With GGA-PBEsol, we obtain for C-doped monoclinic ZrO2 (P21/c) with 12.5% of cation sites substituted (fully relaxed Zr28C4O64 supercell, one special quasi-random structure) a mean static permittivity (at fixed strain) of 17.6, a lowest principal static permittivity (at fixed strain) of 16.5, a middle principal static permittivity (at fixed strain) of 17.3 and a highest principal static permittivity (at fixed strain) of 18.9. Calculations on the ligand transfer F* + Al(CH3)3 → CH3* + AlF(CH3)2, which hands CH3 to a top Hf atom (originally bonded to 5 F and 1 O) on amorphous HfO2 with 6.7 F per nm² (1.19 nm² cell) with r2SCAN+rVV10 (remark: not checked against measurements; one patch of a glass that a learned potential made; the surface is metastable, as it has a lower form) yield an adsorption energy before reaction (negative if bound) of -1.24 eV, a reaction energy (from the separated reactants to the separated products) of 0.17 eV, a reaction energy (from the separated reactants to the adsorbed products, before desorption) of -1.50 eV and a desorption energy of the gaseous product of 1.67 eV. Calculations on atomic Br adlayer on W(110) (in-plane cell area 1.14 nm²) with rev-vdW-DF2 yield a work function (5.3 per nm²) of 4.27 eV, a mean Bader charge per adsorbate (5.3 per nm²) of -0.49 e, a work function (7.0 per nm²) of 4.43 eV, a mean Bader charge per adsorbate (7.0 per nm²) of -0.47 e, a work function (7.9 per nm²) of 4.58 eV and a mean Bader charge per adsorbate (7.9 per nm²) of -0.46 e. Calculations on Si on Ga's site at the threading screw (c-type) dislocation in GaN (P63mc) (b = [0001], u = [0001], lowest-energy core of those found, linear defect density 1/(10.4 Å)) with r²SCAN (remark: not checked against measurements) yield a transition level above the bulk valence band (+1/-1, at the core) of 2.11 eV. With PBE0-D3(BJ)//ωB97X-D3(BJ), we obtain for the Cl⁻ + RhCl(OH)⁺ ion-pair channel of gas-phase RhCl2(OH) under electron impact (remark: not checked against measurements; a ground state's spin is unsure) a thermochemical threshold energy at 0 K of 8.47 eV. With r2SCAN+rVV10, we obtain for a freestanding (111)-oriented cubic Fm-3m ZrO2 thin film with a thickness of 5 cation layers (H2O adsorbed on both faces, 4 per 45 Å² on each) (remark: not checked against measurements; the film left that phase as it relaxed, and what it became depends on the search) an excess stress per face along the cell's 7.18 Å edge (positive if tensile) of -0.60 N/m, an excess stress per face perpendicular to the cell's 7.18 Å edge (positive if tensile) of -0.98 N/m and a magnitude of the shear excess stress per face along the cell's 7.18 Å edge of 0.34 N/m. Calculations on I-covered NiAl(110) at a coverage of 13.0 I atoms/nm², starting from the clean surface (surface area of 0.92 nm² per cell) with r2SCAN+rVV10 (remark: a rebuilt layer, which a real surface needn't reach; from a provisional projection) yield a mean I-Ni ICOHP (added I bonded to 1 Al and 1 Ni) of -1.28 eV, a mean I-Ni bond order ICOBI (added I bonded to 1 Al and 1 Ni) of 0.30, a mean I-Al ICOHP (added I bonded to 1 Al and 1 Ni) of -4.46 eV and a mean I-Al bond order ICOBI (added I bonded to 1 Al and 1 Ni) of 0.73. With rev-vdW-DF2//r2SCAN+rVV10, we obtain for RuO4 adsorbed on a full inhibitor layer of methanesulfonic acid (bound by MeSO3H → CH3SO3* + ½ H2; 5.7 per nm²) on bare (0001) face of ruthenium (A = 1.57 nm² per cell) (remark: not checked against measurements; the adsorbed precursor is ionized, so this holds only at about one per cell) a molecular adsorption energy (negative if bound) of -1.52 eV. With CCSD(T)//ωB97X-D3(BJ), we obtain for dissociative electron ionisation of an isolated SnFBr2 molecule into SnFBr⁺, atomic bromine and 2 outgoing electrons (remark: not checked against measurements) a thermochemical threshold energy at 0 K of 11.37 eV. With r2SCAN+rVV10//rev-vdW-DF2, we obtain for surface-bound Ta(CH3O) on aluminum-terminated Al3Ta(110) (remark: the same calculation in rev-vdW-DF2 missed its lab check) a formation energy (against Ta(s), CH4(g), H2O(g) and H2(g)) of 1.23 eV. Calculations on a free-standing 1.97 nm diameter [110] nanowire of NiSi2 (Fm-3m) (89 atoms per repeat, as Ni30Si59) with PBEsol on rescaled r2SCAN geometries yield a density of states at the Fermi level of 0.261 states/(eV atom). Calculations on the reaction Si-H* + RuCpEt(CO)2 → Si-Ru(C5H5)(CO)2* + C2H6 (RuCpEt(CO)2 = dicarbonyl(cyclopentadienyl)(ethyl)ruthenium) on H-terminated Si(100)-(2×1), one H per surface dimer atom (A = 1.18 nm² per cell) with r2SCAN+rVV10 (remark: not checked against measurements) yield a reaction energy (from the separated reactants to the adsorbed products) of -1.99 eV, a reaction energy (from the separated reactants to the separated products) of -1.77 eV and a desorption energy of the gaseous product of 0.22 eV. With DD-r2SCAN, we obtain for O_N-Mg_Si in β-Si3N4 (P63/m) (lowest-energy structure taken separately for each charge) (remark: the supercell may bias an open shell's anisotropy; not checked against measurements) a lowest principal value of the elastic dipole (positive if it expands the crystal) (charge +1, Fermi level at the valence band top) of 10.5 eV, a middle principal value of the elastic dipole (positive if it expands the crystal) (charge +1, Fermi level at the valence band top) of 12.3 eV and a highest principal value of the elastic dipole (positive if it expands the crystal) (charge +1, Fermi level at the valence band top) of 19.3 eV. With HSE06 (relaxed in HSE06), we obtain for Cl interstitial in amorphous In-Ga-Zn-O (In:Ga:Zn = 5:1:3) (at a site where it rests at charge -1 as a chloride ion, with Cl bonded to In at 2.38 Å, Zn at 2.50 Å, Ga at 2.67 Å, Fermi level at the conduction band minimum, against ½Cl2) (remark: a learned potential made the glass; not checked against measurements; one site in one model) a formation energy (charge -1) of -0.46 eV. Calculations on a polar o-phase (Pca21) Hf0.5Zr0.5O2 (001) layer between two grounded Ni (001) contacts (8 cation planes thick, ordered alloy, fcc Ni strained to fit the film, abrupt single-domain model, polarization counted from cubic fluorite, at the interface that the polarization points away from) with r2SCAN+rVV10 (remark: not checked against measurements) yield an areal density of contacts from the film's Zr to the electrode's Ni of 13.3 per nm², a shortest length of contacts from the film's Zr to the electrode's Ni of 2.87 Å and a mean length of contacts from the film's Zr to the electrode's Ni of 3.28 Å. Calculations on an Al atom (bonded to 4 O at 1.81 to 2.27 Å, 2 C at 2.12 to 2.33 Å and 1 Si at 2.49 Å; 2.3 Å from the defect's centre; 0.8 Å into the amorphous Al2O3 from the interface at the C face (000-1) of 4H-SiC) at a C dangling bond (backed by three Si) (charge -1; 0.9 Å into the 4H-SiC from the interface at the C face (000-1) of 4H-SiC) in a stack of Al2O3/4H-SiC(0001) with HSE06 ΔSCF (remark: atoms' shifts narrowly missed their lab check; one small model of the interface; the frozen core made Al's shifts 12% off in test molecules) yield a core-level Al 2p binding-energy shift (relative to the mean line inside the amorphous Al2O3 without the defect) of -1.20 eV.